Calculated properties

Calculations on conversion of surface-bound cyclo[C(CC)CHCHC(CH)CHCH] to cyclo[C(C)CHCHC(CC)CHCH] by O adatoms, with OH* as co-product, on Ru(0001) with r²SCAN+rVV10//rev-vdW-DF2 (remark: not checked against measurements) yield a reaction energy for separately adsorbed reactants and products of 0.58 eV. Calculations on CH4* → CH3* + H* on Mo(110) with r²SCAN+rVV10//rev-vdW-DF2 (remark: not checked against measurements) yield a reaction energy for separately adsorbed reactants and products of -0.96 eV. Calculations on the elementary step CCCO* + * → C2* + CO* on Rh(211) with RPBE//rev-vdW-DF2 (remark: not checked against measurements) yield a reaction energy for separately adsorbed reactants and products of -0.67 eV. With RPBE//rev-vdW-DF2, we obtain for CH3CHCH2(ads) → CH3CHCH(ads) + H(ads) on Si-terminated C54-phase TiSi2(111) (remark: not checked against measurements) a reaction energy for separately adsorbed reactants and products of 0.12 eV. Calculations on CF2* → CF* + F* on Cu(111) with RPBE//rev-vdW-DF2 (remark: not checked against measurements) yield a reaction energy for separately adsorbed reactants and products of -0.17 eV. With rev-vdW-DF2, we obtain for the reaction Mo(NH2)Cl4* + H* → Mo(NH2)Cl3* + HCl* on Mo/N-terminated β-Mo2N(001) (remark: this method puts whole depositions too far uphill) a reaction energy for separately adsorbed reactants and products of 1.29 eV. Calculations on the reaction SiHCl3(g) → SiHCl2* + Cl* (dissociative adsorption; SiHCl2 goes to the Si atom and Cl to the Sb atom) at the two atoms of one dimer (bare Si and bare Sb) on otherwise H-covered Si(001)-2×1 (2.36 nm² cell) with rev-vdW-DF2//r²SCAN+rVV10 (remark: not checked against measurements; other bonds change too; the surface rearranged as it relaxed) yield a reaction energy with the separated reactants as the zero of energy, to the product of -0.14 eV. With ωB97M-V//r²SCAN+rVV10, we obtain for the ligand transfer F* + Si(CH3)4 → CH3* + SiF(CH3)3, which hands CH3 to a top Zr atom (originally bonded to 5 F and 3 O) on fluorinated monoclinic ZrO2(-111), with 18.0 F per nm² (1.33 nm² cell) (remark: not checked against measurements; other bonds change too; the starting site has a lower form; the surface is metastable, as it has a lower form) a ΔE_rxn (separated reactants → adsorbed products, before desorption) of 0.04 eV. Calculations on loss of one I atom from adsorbed TiI2 to the surface, forming TiI* and I*, on Al-terminated Al3Ti(110) with r²SCAN+rVV10//rev-vdW-DF2 (remark: this method puts whole depositions too far uphill) yield a reaction energy for separately adsorbed reactants and products of 0.50 eV. Calculations on the reaction Si-O + NH3 → Si-NH2 + H-O of one molecule with one Si-O bond in amorphous MgSiO3 (mean over 3 typical bonds) with rev-vdW-DF2 on r²SCAN+rVV10 geometries (remark: the same calculation in r2SCAN+rVV10 missed its lab check on reaction energies; a learned potential made the glass; the search is unsure in glasses with a metal; at some sites the attacked bond doesn't fully break; includes a settling of the glass itself; at some sites it includes a settling of the glass itself) yield an energy change on reaction, starting from the free gas and the gas-free glass (negative when favoured) of 1.77 eV. Calculations on the reaction Si-H + H2S → Si-SH + H2 of one molecule with one Si-H bond in a-SiCN:H with 39 at.% H (modeled as Si36N22C28H54) (at one 1.5 Å bond picked for a low product, with the attacked Si bonded to 1 H, 1 N and 2 C, and the leaving H to 1 Si) with PBE0-D3(BJ) on r²SCAN+rVV10 geometries (remark: the same calculation in r2SCAN+rVV10 missed its lab check on reaction energies; the glass is a bond-switching model) yield a ΔEr (free gas + empty glass → reacted glass + free gaseous byproduct, < 0 if favorable) of -0.86 eV. With optB88-vdW//rev-vdW-DF2, we obtain for (CH3)3CNH2* → CH3C(CH2)(CH3)NH2* + H* on Ir(111) (remark: not checked against measurements) a reaction energy for separately adsorbed reactants and products of -0.16 eV. With r²SCAN+rVV10//rev-vdW-DF2, we obtain for the decomposition CH2CHCHC* → CHCHCHC* + H* over Al-terminated γ-TiAl(110) (remark: not checked against measurements; the slab's lower magnetic state isn't used) a reaction energy for separately adsorbed reactants and products of -0.77 eV. Calculations on the reaction O-H* + Hf(MeCp)2Me(OMe) → O-Hf(MeCp)2(OMe)* + CH4 (Hf(MeCp)2Me(OMe) = methoxo(methyl)bis(methylcyclopentadienyl)hafnium) at a full inhibitor layer of (dimethylamino)trimethylsilane (bound by SiMe3(NMe2) + H* → SiC3H9* + C2H7N; 2.5 per nm²), less one molecule per cell, on a-HfO2 slab with 6.7 surface OH per nm² (surface cell area 1.19 nm²) with ωB97M-V//r²SCAN+rVV10 (remark: not checked against measurements; a spectator ligand has slipped on or left its metal; one patch of a glass that a learned potential made) yield an energy change of reaction from isolated reactants to adsorbed products of -1.43 eV. Calculations on the reaction N-H* + SiH2(NEt2)2 → N-SiH(NEt2)2* + H2 (SiH2(NEt2)2 = bis(diethylamino)silane) on amorphous Si3N4 surface with 4.3 NH2 nm⁻² and 4.3 NH nm⁻² (surface cell area 2.33 nm²) with optB88-vdW//r²SCAN+rVV10 (remark: not checked against measurements; its edge-sharing tetrahedra may be unusually reactive; one patch of a glass that a learned potential made; the slab has a lower form) yield an energy change of reaction from isolated reactants to adsorbed products of -1.11 eV, an overall reaction energy, separated reactants to separated products of -0.99 eV, a ΔE_rxn (separated reactants → separated products, surface annealed) of -1.53 eV and a product desorption energy of 0.12 eV. Calculations on the elementary step *Al(N(CH3)2)F2 → *Al(N(CH3)2)F + *F on NiAl(110) (Al/Ni-terminated) with rev-vdW-DF2 (remark: this method puts whole depositions too far uphill) yield a reaction energy for separately adsorbed reactants and products of 0.78 eV. With r²SCAN+rVV10, we obtain for the reaction Si-H* + GeCl4 → Si-Cl* + GeHCl3 on Si(100)-(2×1), with one H on each dimer atom (1.18 nm² cell) (remark: not checked against measurements) an energy change of reaction from isolated reactants to adsorbed products of -0.66 eV, an overall reaction energy, separated reactants to separated products of -0.39 eV and a product desorption energy of 0.27 eV. Calculations on the reaction NH2NH* → NH2* + NH* on W(110) with optB88-vdW//rev-vdW-DF2 (remark: not checked against measurements) yield a reaction energy for separately adsorbed reactants and products of -2.43 eV. With r²SCAN+rVV10//rev-vdW-DF2, we obtain for decomposition of surface-bound CNH to surface NH and a C adatom on Si-terminated tetragonal MoSi2(112) (remark: not checked against measurements; the surface itself rearranges) a reaction energy for separately adsorbed reactants and products of -0.24 eV. Calculations on the reaction CH2CO* + O* → CHCO* + OH* on Ni(111) with r²SCAN+rVV10//rev-vdW-DF2 (remark: not checked against measurements) yield a reaction energy for separately adsorbed reactants and products of -0.36 eV. Calculations on the reaction O-[C3H9Si]* + AlMe2(OiPr) → O-AlMe(OiPr)* + [C3H9Si]Me (AlMe2(OiPr) = isopropoxodimethylaluminium) at a full inhibitor layer of (dimethylamino)trimethylsilane (bound by SiMe3(NMe2) + H* → SiC3H9* + C2H7N; 2.7 per nm²), less one molecule per cell, on a-Al2O3 slab with 7.2 surface OH per nm² (surface cell area 1.11 nm²) with ωB97M-V//r²SCAN+rVV10 (remark: not checked against measurements; one patch of a glass that a learned potential made; the slab has a lower form) yield an energy change of reaction from isolated reactants to adsorbed products of -1.17 eV and an overall reaction energy, separated reactants to separated products of -0.57 eV. Calculations on the loss of one Cl atom from adsorbed AlClI2 to the Al/Ir-terminated IrAl(110) surface, leaving AlI2* and Cl* with r²SCAN+rVV10//rev-vdW-DF2 (remark: this method puts whole depositions too far uphill) yield a reaction energy for separately adsorbed reactants and products of 0.85 eV. With r²SCAN+rVV10, we obtain for the reaction O-H* + HfI4 → O-HfI3* + HI at a full inhibitor layer of bis(dimethylamino)dimethylsilane (bound by SiMe2(NMe2)2 + H* → SiC4H12N* + C2H7N; 2.1 per nm²), less one molecule per cell, on a-SiO2 slab with 4.1 surface OH per nm² (surface cell area 1.45 nm²) (remark: not checked against measurements; one patch of a glass that a learned potential made; the reference layer relaxed to a lower form; the slab has a lower form) an energy change of reaction from isolated reactants to adsorbed products of -0.41 eV. Calculations on the reaction O-H* + Zr(NMe2)4 → O-Zr(NMe2)3* + HNMe2 (first ligand exchange) on hydroxylated β-Ga2O3 substrate, (010) face, OH site density 5.8 nm^-2 (terminal) and 5.8 nm^-2 (bridging) (1.37 nm² supercell) with HSE06-D3(BJ)//r²SCAN+rVV10 (remark: not checked against measurements; other bonds change too) yield a reaction energy ΔE, separated reactants → separated products of -1.71 eV, a ΔE_rxn from the separated reactants to the adsorbed products, prior to desorption of -2.57 eV and an E_des of the gaseous product of 0.86 eV. Calculations on loss of one H atom from adsorbed CH3C(CH3)NH to the surface, forming CH3C(CH3)N* and H*, on Si-terminated TaSi2(10-12) with r²SCAN+rVV10//rev-vdW-DF2 (remark: not checked against measurements) yield a reaction energy for separately adsorbed reactants and products of -0.40 eV. Calculations on the reaction HfCl4 → HfCl3* + Cl* on hydroxylated wurtzite ZnO(0001) (5.6 bridging OH/nm²) (surface cell area 1.08 nm²) with rev-vdW-DF2//r²SCAN+rVV10 (remark: not checked against measurements; the polar slab has an unscreened field) yield an energy change of reaction from isolated reactants to adsorbed products of -3.07 eV. With RPBE//rev-vdW-DF2, we obtain for the reaction AlH(Me-amd)* → Al(Me-amd)* + H* on Al/Sc-terminated Al3Sc(111) (Me-amd: N,N'-dimethylacetamidinate) (remark: this method puts whole depositions too far uphill) a reaction energy for separately adsorbed reactants and products of 0.21 eV. With r²SCAN+rVV10//rev-vdW-DF2, we obtain for the loss of one H atom from adsorbed CH3CH(CH3)NCHCHNC(CH3)CH3 to the Ni/Si-terminated NiSi(111) surface, leaving CH3CH(CH3)NCHCHNC(CH2)CH3* and H* (remark: not checked against measurements; the surface itself rearranges) a reaction energy for separately adsorbed reactants and products of -0.91 eV.